DFT-r2SCAN predicts that Li6Sn2SiF18 (space group P3) has a conduction-band effective mass of 0.97 m_e. WC gives a neutral Au monovacancy (V_Au) (12-fold site) in Au8AgIn2 intermetallic (space group Immm) (33-atom simulation cell) a density of states within about 0.4 eV of the Fermi energy of 0.322 states/eV per atom. DFT-r2SCAN gives K2Na2CuPdS4 (space group Cm) a calculated electronic band gap of 0.00 eV. DSH+SOC gives Te substituting for S in RuPS (space group P21/c) (1 in 12) a calculated widest band gap in the vicinity of the Fermi level of 1.069 eV and a calculated energy of the lowest unoccupied state relative to the highest occupied state of 1.069 eV. DFT (LDA) predicts that the (010) surface of Au3Ge2 (space group P-1) (10.5 Å film) (remark: doubtful: it includes the strain energy of another functional's geometry) has a surface energy of 0.92 J/m². r2SCAN+D3(BJ) gives a substitutional Se impurity at the I site (Se_I) (site 3 of 4) in Cl1 Hg1 I2 (space group P1) (1 out of 16) a total magnetization of the cell of 1 Bohr magnetons and a maximum local spin moment of 0.424 Bohr magnetons. HISS gives lanthanum cobalt platinum oxide (La2CoPtO6) (space group P2_1/c) a total magnetic moment per atom of 0.30 Bohr magnetons per atom. DFT-r2SCAN gives a substitutional Tl impurity at the Al site (Tl_Al) in Y4RhAl intermetallic (space group F-43m) (1 out of 4) a density of states within about 0.4 eV of the Fermi energy of 0.768 states/eV per atom. CHGNet 0.3.0 (machine-learned potential) gives the (100) surface of Cu1 Ge1 Si1 Ti1 (space group P4/nmm) (film thickness 9.0 Å) a surface energy of 1.02 J/m². evGW0@r2SCAN predicts that C substituting for N in PNO (space group P32) (16.7% C) has a calculated widest band gap in the vicinity of the Fermi level of 3.431 eV and a calculated energy of the lowest unoccupied state relative to the highest occupied state of 2.835 eV. DFT-PBEsol predicts that Mg substituting for Pt (site 2 of 2) in FePt3 (space group P4/mmm) (1 in 24) has a density of states within about 0.4 eV of the Fermi energy of 0.897 states/eV per atom, a total magnetization of the cell of 0.022 Bohr magnetons and a maximum local spin moment of 3.282 Bohr magnetons. DFT-PBEsol predicts that Fe2PtNi6 intermetallic (space group C2/m) has a unit-cell edge length a of 7.953 Å, a unit-cell edge length b of 3.542 Å, a c-axis length of 7.532 Å, a ρ of 10.89 g cm⁻³, a nearest-neighbor distance averaged over all atoms of 2.446 Å and a conventional-cell β of 108.6 degrees.